DFT results

PBE0-D3(BJ)/SMD//B3LYP-D4 run on aqueous oxidation of the Si-Si bond of Si(OH)-Si at a corner of a ten-atom cage cut from silicon and capped with H, as on a (111) face (a cluster model of silicon) by peracetic acid, 3 further explicit waters, etchant at 1 mol/L, multistep oxidation (remark: this method missed its lab check; the change with temperature is unreliable) finished: log10 of the reaction rate per bond in 1/s from the Eyring equation at 80 °C with 1 M etchant = -0.9
r²SCAN-D4/SMD//B3LYP-D4 run on the aqueous oxidation of the Si-Si bond of Si(SiH3)(OH)F-SiH3 (a cluster model of silicon) by HO2⁻, 3 further explicit waters, etchant at 1 mol/L, multistep oxidation (remark: this method missed its lab check; the change with temperature is unreliable) finished: log10 of the reaction rate per bond in 1/s from the Eyring equation at 80 °C with 1 M etchant = 7.2
LC-ωPBE-D3(BJ)/SMD//B3LYP-D4 run on Hf–O bond cleavage in Hf(OH)₃-OHf(OH)₃ (a cluster model of HfO₂) by F⁻ in aqueous solution, no further explicit waters, etchant at 1 mol/L, a path on which the metal first binds the new group (remark: this method missed its lab check; the change with temperature is unreliable; the metal has fewer neighbors than in many solids, so may react far more easily than its film; the metal may hold too few waters; with so few waters the separated reactants lie too high, so the etchant seems too reactive; ωB97M-V's barriers on metals are below measured ones; forms with a further bridge, which can be much lower, were left out) finished: log10 of the reaction rate per bond in 1/s from the Eyring equation at 80 °C with 1 M etchant = -3.5
ωB97M-V/C-PCM//B3LYP-D4 run on reaction of the SiO₂ model cluster Si(OSiH₃)F₂-OSiH₃ with OH⁻ and N(CH₃)₄⁺ in water that breaks the Si–O bond, 3 further explicit waters, etchant at 1 mol/L, its parts already together, associative path (remark: this method missed its lab check; the change with temperature is unreliable) finished: log10 of the reaction rate per bond in 1/s from the Eyring equation at 80 °C with the preassociated etchant complex at 1 M = 3.6
PBE0-D3(BJ)/SMD//B3LYP-D4 run on oxidation of the Ge–Si bond in the SiGe cluster model Ge(SiH₃)(OH)₂-SiH₃ by H₂O₂ in aqueous solution, no further explicit waters, etchant at 1 mol/L, one-step oxidation (remark: this method missed its lab check; the change with temperature is unreliable; B3LYP-D4 and ωB97M-V disagree, so the saddle may be misplaced; a lower path may exist; ωB97M-V's barriers for Ge and SiGe are far above those from measured etch rates) finished: log10 of the reaction rate per bond in 1/s from the Eyring equation at 80 °C with 1 M etchant = -7.9
PBE0-D3(BJ)/SMD//B3LYP-D4 run on Si-Ge oxidation reaction of SiH(GeH₃)₂-GeH₃ (a molecular model of SiGe) with aqueous peroxyacetic acid, 3 further explicit waters, etchant at 1 mol/L, multistep oxidation (remark: this method missed its lab check; the change with temperature is unreliable; ωB97M-V's barriers for Ge and SiGe are far above those from measured etch rates) finished: log10 of the reaction rate per bond in 1/s from the Eyring equation at 80 °C with 1 M etchant = -4.5
ωB97M-V/C-PCM//B3LYP-D4 run on aqueous-phase reaction of F⁻/NH₄⁺ with the low-k OSG model cluster Si(OSiH₃)₂(CH₃)–OSiH₃ that breaks the Si–O bond, 3 further explicit waters, etchant at 1 mol/L, its parts already together, associative path (remark: this method missed its lab check; the change with temperature is unreliable) finished: log10 of the reaction rate per bond in 1/s from the Eyring equation at 80 °C with the preassociated etchant complex at 1 M = -0.9
PBE0-D3(BJ)/SMD//B3LYP-D4 run on the aqueous cleavage of the Ta-O bond of TaO(OH)2-OTaO(OH)2 (a cluster model of Ta2O5) by HF with H3O⁺, 3 further explicit waters, etchant at 1 mol/L, its parts already together, a path on which the metal first binds the new group (remark: this method missed its lab check; the change with temperature is unreliable; the metal has fewer neighbors than in many solids, so may react far more easily than its film; the metal may hold too few waters; ωB97M-V's barriers on metals are below measured ones; forms with a further bridge, which can be much lower, were left out) finished: log10 of the reaction rate per bond in 1/s from the Eyring equation at 80 °C with the preassociated etchant complex at 1 M = 3.1
DLPNO-CCSD(T)/CBS//B3LYP-D4 plus ωB97M-V/SMD solvation run on the aqueous cleavage of the Si-O bond of Si(OH)3-OSi(OH)3 (a cluster model of SiO2) by HF2⁻, no further explicit waters, etchant at 1 mol/L, associative path (remark: this method missed its lab check; the change with temperature is unreliable; with so few waters the separated reactants lie too high, so the etchant seems too reactive) finished: log10 of the reaction rate per bond in 1/s from the Eyring equation at 80 °C with 1 M etchant = 6.8
LC-ωPBE-D3(BJ)/SMD//B3LYP-D4 run on the aqueous cleavage of the Ge-Cl bond of Ge(OH)3-Cl by acid hydrolysis with H3O⁺, 3 further explicit waters, etchant at 1 mol/L, associative path (remark: this method missed its lab check; the change with temperature is unreliable; probably too high, as the hydronium must stay beside the bond) finished: log10 of the reaction rate per bond in 1/s from the Eyring equation at 80 °C with 1 M etchant = -1.2, log10 of the reaction rate per bond in 1/s from the Eyring equation at 160 °C with 1 M etchant = -0.7
ωB97M-V/C-PCM//B3LYP-D4 run on the aqueous cleavage of the Si-N bond of Si(OH)2F-NHSiH3 (a cluster model of silicon nitride) by F⁻, 3 further explicit waters, etchant at 1 mol/L, associative path (remark: this method missed its lab check; the change with temperature is unreliable; ωB97M-V's Si-N barriers are far below those from measured etch rates) finished: log10 of the reaction rate per bond in 1/s from the Eyring equation at 80 °C with 1 M etchant = 3.2
ωB97M-V/C-PCM//B3LYP-D4 run on hydrolytic Si–O cleavage facilitated by aqueous ethylenediamine in a Si(OH)₂F-OSi(OH)₃ cluster representing SiO₂, 3 further explicit waters, etchant at 1 mol/L, associative path (remark: this method missed its lab check; the change with temperature is unreliable) finished: log10 of the reaction rate per bond in 1/s from the Eyring equation at 80 °C with 1 M etchant = 7.6
PBE0-D3(BJ)/SMD//B3LYP-D4 run on OH⁻-induced cleavage in water of the Si-Cl bond of Si(OSiH₃)₃-Cl (a model cluster for SiO₂ containing Cl residues), 3 further explicit waters, etchant at 1 mol/L, direct path with no adduct (remark: this method missed its lab check; the change with temperature is unreliable) finished: log10 of the reaction rate per bond in 1/s from the Eyring equation at 80 °C with 1 M etchant = 2.8
r²SCAN-D4/SMD//B3LYP-D4 run on reaction of H₃O⁺(aq) with the SiCN model cluster Si(NH₂)₃-N(CH₃)SiH₃ that hydrolyzes the Si–N bond, 3 further explicit waters, etchant at 1 mol/L, associative path (remark: this method missed its lab check; the change with temperature is unreliable; probably overstates the barrier, as another protonated group would leave first; ωB97M-V's Si-N barriers are far below those from measured etch rates) finished: log10 of the reaction rate per bond in 1/s from the Eyring equation at 80 °C with 1 M etchant = 3.6, log10 of the reaction rate per bond in 1/s from the Eyring equation at 160 °C with 1 M etchant = 5.1
ωB97M-V/C-PCM//B3LYP-D4 run on the aqueous cleavage of the Zn-O bond of Zn(OH)(H2O)2-OZn(OH)(H2O)2 (a cluster model of an oxide of In, Ga, Zn or Sn, such as IGZO or ITO) by H2PO4⁻, 3 further explicit waters, etchant at 1 mol/L, a path on which the metal first binds the new group (remark: this method missed its lab check; the change with temperature is unreliable; the metal has fewer neighbors than in many solids, so may react far more easily than its film; the metal may hold too few waters; ωB97M-V's barriers on metals are below measured ones; forms with a further bridge, which can be much lower, were left out) finished: log10 of the reaction rate per bond in 1/s from the Eyring equation at 80 °C with 1 M etchant = 7.2, log10 of the reaction rate per bond in 1/s from the Eyring equation at 160 °C with 1 M etchant = 8.4
LC-ωPBE-D3(BJ)/SMD//B3LYP-D4 run on splitting of the Si–N linkage of Si(OSiH₃)₃-NHSiH₃ (a molecular model of silicon oxynitride) by a molecule of H₃PO₄ in aqueous media, 3 further explicit waters, etchant at 1 mol/L, associative path (remark: this method missed its lab check; the change with temperature is unreliable; ωB97M-V's Si-N barriers are far below those from measured etch rates) finished: log10 of the reaction rate per bond in 1/s from the Eyring equation at 80 °C with 1 M etchant = 3.2, log10 of the reaction rate per bond in 1/s from the Eyring equation at 160 °C with 1 M etchant = 2.9
r²SCAN-D4/SMD//B3LYP-D4 run on F⁻-assisted hydrolysis of the Si–N bond in the silicon nitride cluster model Si(NH₂)₃-NH₂ in aqueous solution, 3 further explicit waters, etchant at 1 mol/L, associative path (remark: this method missed its lab check; the change with temperature is unreliable; ωB97M-V's Si-N barriers are far below those from measured etch rates) finished: log10 of the reaction rate per bond in 1/s from the Eyring equation at 80 °C with 1 M etchant = -0.8
r²SCAN-D4/SMD//B3LYP-D4 run on aqueous oxidation of the Si-Si bond of Si(OH)3-SiH3 (a cluster model of silicon) by H2O2 with F⁻, 3 further explicit waters, etchant at 1 mol/L, its parts already together, multistep oxidation (remark: this method missed its lab check; the change with temperature is unreliable) finished: log10 of the reaction rate per bond in 1/s from the Eyring equation at 80 °C with the preassociated etchant complex at 1 M = 4.5
r²SCAN-D4/SMD//B3LYP-D4 run on aqueous oxidation of the Si-Si bond of SiH-Si across the dimer of a nine-atom cage cut from Si(100) and capped with H (a cluster model of silicon) by H2O2, 3 further explicit waters, etchant at 1 mol/L, multistep oxidation (remark: this method missed its lab check; the change with temperature is unreliable) finished: log10 of the reaction rate per bond in 1/s from the Eyring equation at 80 °C with 1 M etchant = -2.5
ωB97M-V/C-PCM//B3LYP-D4 run on breaking of the Si-N bond by OH⁻(aq) in SiN_x modeled as the cluster Si(OH)₃-NH₂, 4 further explicit waters, etchant at 1 mol/L, associative path (remark: this method missed its lab check; the change with temperature is unreliable; ωB97M-V's Si-N barriers are far below those from measured etch rates) finished: log10 of the reaction rate per bond in 1/s from the Eyring equation at 80 °C with 1 M etchant = 5.1
ωB97M-V/C-PCM//B3LYP-D4 run on the aqueous cleavage of the Si-O bond of SiF3-OGe(OH)3 (a cluster model of SiGe's oxide) by water, 3 further explicit waters, in pure water, associative path (remark: this method missed its lab check; the change with temperature is unreliable) finished: per-bond log10 TST rate (rate in s⁻¹) in water alone at T = 80 °C = 6.5, per-bond log10 TST rate (rate in s⁻¹) in water alone at T = 160 °C = 5.9
ωB97M-V/C-PCM//B3LYP-D4 run on Zr–O bond cleavage in Zr(OH)₂F-OZr(OH)₃ (a cluster model of ZrO₂) by HF in aqueous solution, 3 further explicit waters, etchant at 1 mol/L, a path on which the metal first binds the new group (remark: this method missed its lab check; the change with temperature is unreliable; another path, with a much lower barrier, may be taken instead; the metal has fewer neighbors than in many solids, so may react far more easily than its film; the metal may hold too few waters; ωB97M-V's barriers on metals are below measured ones; forms with a further bridge, which can be much lower, were left out) finished: log10 of the reaction rate per bond in 1/s from the Eyring equation at 80 °C with 1 M etchant = 10.3
r²SCAN-D4/SMD//B3LYP-D4 run on the aqueous cleavage of the Si-N bond of Si(NH2)3-NH2 (a cluster model of silicon nitride) by F⁻, 3 further explicit waters, etchant at 1 mol/L, associative path (remark: this method missed its lab check; the change with temperature is unreliable; ωB97M-V's Si-N barriers are far below those from measured etch rates) finished: log10 of the reaction rate per bond in 1/s from the Eyring equation at 80 °C with 1 M etchant = 1.1
ωB97M-V/C-PCM//B3LYP-D4 run on aqueous cleavage of the Si-H bond of Si(SiH3)(CH3)(OH)-H (a cluster model of silicon with carbon) by water, 3 further explicit waters, in pure water, associative path (remark: this method missed its lab check; the change with temperature is unreliable) finished: per-bond log10 TST rate (rate in s⁻¹) in water alone at T = 80 °C = -8.2, per-bond log10 TST rate (rate in s⁻¹) in water alone at T = 160 °C = -6.0